Simulation summary

Crystal & Space group & System & Theory & Result \\
\hline
SrZn$_{2}$P$_{2}$ & I4/mmm, no. 139 & - & HSE06 hybrid DFT & density 4.603 g/cc; mean NN distance 2.638 Å; unit-cell edge length a 3.945 Å; c 12.99 Å; mean distance d$_{avg}$ of the 4 nearest atoms from the Zn site 2.473 Å \\
Na$_{2}$SiSeO$_{6}$ & R3, no. 146 & - & r2SCAN meta-GGA & volume per atom 11 A^3/atom \\
Mg$_{2}$Hg$_{2}$ZnS$_{5}$ & R3m, no. 160 & -2.25% biaxial strain in the (11-20) plane, other dimensions held & HSE06 hybrid DFT & mean NN distance 2.415 Å; shortest bond length from Mg to its first coordination sphere 2.405 Å; longest center-to-vertex distance in the Mg coordination polyhedron 2.422 Å \\
In$_{5}$AlN$_{6}$ & Cmmm, no. 65 & - & GGA-PBEsol & minimum optical phonon frequency ω$_{min}$ at the Γ point (imaginary modes negative) -223.9 1/cm \\
SrAlGaGe2 & I-4m2 & - & optB86b-vdW & volume per atom 22 A^3/atom \\
Hf$_{4}$GeC$_{2}$S & P$\bar{6}$m2, no. 187 & - & rMS-RPBEl & formation energy per atom -1.1 eV/atom \\
NaFeO$_{6}$Br & P312, no. 149 & - & HSE06 hybrid DFT & calculated bandgap energy 2.9 eV \\
Sc3AsS2Se4 & Cm & +1.5% uniaxial strain along [010] & MACE-MPA-0+D3(BJ) (machine-learned potential) & energy difference ΔE with respect to the unstrained lattice 1.411 meV per atom; σ (uniaxial, tension positive) 1.376 GPa \\
Ge$_{3}$C & R3m, no. 160 & - & GGA-PBEsol & volume per atom 17 A^3/atom \\
MgHg$_{4}$STe$_{4}$ & I$\bar{4}$m2, no. 119 & +1.5% biaxial strain in the (001) plane, other dimensions held & HSE06 hybrid DFT & calculated direct gap E$_{g}$,dir 0.448 eV; energy difference ΔE with respect to the unstrained lattice 4.137 meV per atom; average in-plane stress (σ$_{xx}$ + σ$_{yy}$)/2 (tensile > 0) 1.295 GPa \\
NbZrTa2Si2 & I4mm & - & r2SCAN+SOC & volume per atom 17 A^3/atom \\
KLuO$_{2}$ & P6$_{3}$/mmc, no. 194 & on the lattice of KYO2 & r2SCAN meta-GGA & low-frequency dielectric constant 15 \\